DFT results

1. Ca2AgGe3 [Fmmm, orthorhombic]: r²SCAN nearest neighbours (Ge–Ge) 2.42 Å, nearest neighbours (Ag–Ge) 2.49 Å, nearest neighbours (Ca–Ge) 3.23 Å, nearest neighbours (Ca–Ag) 3.28 Å
2. Hf3ZrO [Pm-3m]: r²SCAN states at Fermi level with spin-orbit coupling 0.64 per eV per atom, cohesive energy with spin-orbit coupling 6.41 eV/atom
3. AgIn5Se4S4 [P-42m, tetragonal]: r2SCAN+rVV10 shifted to the HSE06 gap refractive index at long wavelengths 2.54, electronic permittivity 6.45, refractive index at 589 nm 2.75, birefringence at long wavelengths 0.030, birefringence at 589 nm 0.210, onset of direct absorption at 1 per μm 1.43 eV
4. GaSeF [Pnnm, orthorhombic]: r2SCAN+rVV10 formation energy -1.6 eV/atom
5. Rb3HoSc2Te6 [C2/m, monoclinic]: r2SCAN+rVV10 electron mass (along b) 0.54 m_e, electron mass (at 2° from a) 0.55 m_e, electron mass (at 2° from the normal to the ab plane) 1.0 m_e
6. Na3Mg2TaO6 [C2/m]: r²SCAN electrons per atom (filled shells, Ta 5d) 2.4, band centre from the valence band top (filled shells, Ta 5d) -3.27 eV, electrons per atom (filled shells, O 2p) 5.2, band centre from the valence band top (filled shells, O 2p) -1.61 eV
7. Sr2ZnGa4Ge3 [P-4m2, tetragonal]: r²SCAN field gradient Vzz (Sr) -0.81 ×10²¹ V/m², field gradient's asymmetry (Sr) 0.05, quadrupole coupling size (Sr) 5.97 MHz, highest NQR line (Sr) 0.995 MHz, field gradient Vzz (Zn) -3.76 ×10²¹ V/m², field gradient's asymmetry (Zn) 0.00
8. Ti3Zn2Al4 [C2/m, monoclinic]: r²SCAN states at the Fermi level per eV per atom of its element (Ti 3d) 0.92, states at the Fermi level per eV per atom of its element (Zn 3d) 0.014, states at the Fermi level per eV per atom of its element (Al 3p) 0.099
9. C21H16O [P-1]: r2SCAN+rVV10 mean Bader basin volume (C) 10.7 Å³, mean Bader basin volume (H) 6.8 Å³, mean Bader basin volume (O) 14.3 Å³
10. Co(HSeO3)2·2H2O [P21/c, monoclinic]: r2SCAN+U+rVV10 Curie Weiss temperature 3.5 K
11. Ca3Cr2O8 [C2, monoclinic]: r2SCAN+U energy above hull 52 meV/atom, density 3.61 g/cm³
12. C8H12N2O2 [P21/c, monoclinic]: r2SCAN+rVV10 elastic constant (C46) 3.6 GPa